First-principles data

Within ωB97M-V//ωB97X-D3(BJ), gaseous NiI2 (name: nickel diiodide) is found to have a proportion of Ni 3d character in the extra electron's orbital in the optimised anion structure of 86 %, a proportion of I 5p character in the extra electron's orbital in the optimised anion structure of 13 % and an RMS radius of the excess-electron orbital in the relaxed anion of 1.3 Å.
gaseous NiI(NH2) (name: amidoiodonickel) was studied in ωB97M-V//ωB97X-D3(BJ), where its proportion of Ni 3d character in the extra electron's orbital in the optimised anion structure equals 85 %, its proportion of Ni 4s character in the extra electron's orbital in the optimised anion structure equals 12 % and its RMS radius of the excess-electron orbital in the relaxed anion equals 1.0 Å.